With r2SCAN, we obtain for ScZrFeNi (P4mm) a mean Bader basin volume V_Bader of Sc of 11.1 Å^3, a mean Bader basin volume V_Bader of Zr of 14.3 Å^3, a mean Bader basin volume V_Bader of Fe of 19.1 Å^3 and a mean Bader basin volume V_Bader of Ni of 19.6 Å^3.

With r2SCAN, we obtain for CaNi₂P₄ (I4/mmm) a mean Bader basin volume V_Bader of Ca of 14.1 Å^3, a mean Bader basin volume V_Bader of Ni of 13.2 Å^3 and a mean Bader basin volume V_Bader of P of 18.5 Å^3.

With r2SCAN, we obtain for Rb₄RuO₄ (C2/m) a mean Bader basin volume V_Bader of Rb of 26.0 Å^3, a mean Bader basin volume V_Bader of Ru of 17.9 Å^3 and a mean Bader basin volume V_Bader of O of 17.0 Å^3.

Calculations on CsGaSb₂ (C2/c) with r²SCAN+rVV10 yield a mean Bader basin volume V_Bader of Cs of 37.0 Å^3, a mean Bader basin volume V_Bader of Ga of 20.8 Å^3 and a mean Bader basin volume V_Bader of Sb of 41.0 Å^3.